First-principles data

| Formula | Space group | Functional | Result | measured |
|---|---|---|---|---|
| RuP4 (ruthenium tetraphosphide) | C2/c | HSE06 | calculated lowest direct bandgap 1.92 eV | RuP4 (r, CdP4 type, P21/c): band gap = 0.38 eV (powder, 300 to 500 K, thermal gap, twice the resistivity activation energy, resistivity vs temperature) |
| monoclinic sodium azide | - | r2SCAN | static εr 4.6 | NaN3 (R-3m): static permittivity = 6.4 |
| Ca2TiSiO6 | Fm-3m | r2SCAN+rVV10 | theoretical density 4.14 g/cc; energy relative to the most stable decomposition products 62 meV atom⁻¹; cohesive energy 6.48 eV/atom | - |
| Li3AuN4 | P4/mmm | PBE | V/N 11.2 Å3/atom | - |